Task: estimate the diffusion Monte Carlo on cohesion (with LDA's fixed nodes, against r2SCAN) result for cristobalite-type PON in I2_12_12_1, orthorhombic.
Answer: correction by diffusion Monte Carlo to the cohesive energy -0.01 eV per atom

Q: What does diffusion Monte Carlo on cohesion (with LDA's fixed nodes, against r2SCAN) give for Ca3SbP in R3c?
A: The correction by diffusion Monte Carlo to the cohesive energy is -0.21 eV per atom.

Task: estimate the diffusion Monte Carlo on cohesion (with LDA's fixed nodes, against r2SCAN+rVV10) result for BN in F-43m.
Answer: correction by diffusion Monte Carlo to the cohesive energy -0.11 eV per atom

Q: What does diffusion Monte Carlo on cohesion (with LDA's fixed nodes, against r2SCAN+rVV10) give for Te2Br in C2/m, monoclinic?
A: The correction by diffusion Monte Carlo to the cohesive energy is -0.22 eV per atom.

Task: estimate the diffusion Monte Carlo on cohesion (with LDA's fixed nodes, against r2SCAN+rVV10) result for IF3 in Pnma, orthorhombic.
Answer: correction by diffusion Monte Carlo to the cohesive energy -0.28 eV per atom

Task: estimate the diffusion Monte Carlo on cohesion (with LDA's fixed nodes, against r2SCAN) result for Be5CN2 in R-3m, rhombohedral.
Answer: correction by diffusion Monte Carlo to the cohesive energy -0.28 eV per atom

Q: What does diffusion Monte Carlo on cohesion (with LDA's fixed nodes, against r2SCAN) give for AlPO4 in I-4?
A: The correction by diffusion Monte Carlo to the cohesive energy is 0.00 eV per atom.

Task: estimate the diffusion Monte Carlo on cohesion (with LDA's fixed nodes, against r2SCAN+rVV10) result for Mg5Be7As8 in P-42m.
Answer: correction by diffusion Monte Carlo to the cohesive energy -0.34 eV per atom